When Ga₂Al₅BN₈ in P3m1 is calculated with MACE-MPA-0 (machine-learned potential), the formation energy is -1.06 eV/atom.
When Sc3AuN in Pm-3m is calculated with PBEsol (remark: doubtful: it includes the strain energy of another functional's geometry), the formation energy is -1.32 eV/atom.
We ran SevenNet-l3i5+D3(BJ) (machine-learned potential) on MgHgCl4 in P-4m2 (remark: doubtful: it relaxed to a cell whose proportions differ from the given one's by over 8%) and found that its formation energy is -1.27 eV/atom.
When Fe₃MnB₂ in Fmm2 is calculated with PBEsol, the formation energy is -0.38 eV/atom.
We ran PBE on Nd2Os3Co2C4 in Pbam and found that its formation energy is 0.50 eV/atom.
When Zn₃GeO₄ in R3m is calculated with rVV10, the formation energy is -1.39 eV/atom.
We ran optB88-vdW on HfSnGe₂O₈ in I-4m2 (remark: doubtful: it includes the strain energy of another functional's geometry) and found that its formation energy is -2.30 eV/atom.
When Pb3MgO4 in P4/mmm is calculated with rVV10, the formation energy is -1.44 eV/atom.
We ran PET-OMAD-S (machine-learned potential) on Sc3BAlN5 in Cm and found that its formation energy is -1.43 eV/atom.
We ran SevenNet-0 (machine-learned potential) on Sr2HfTiO6 in I4/m and found that its formation energy is -3.30 eV/atom.
We ran PBE+D3 on AuNaTe4 in P2/c (remark: doubtful: it includes the strain energy of another functional's geometry) and found that its formation energy is -0.20 eV/atom.
We ran PET-OMAD-S (machine-learned potential) on MoCu in P4/mmm and found that its formation energy is 0.22 eV/atom.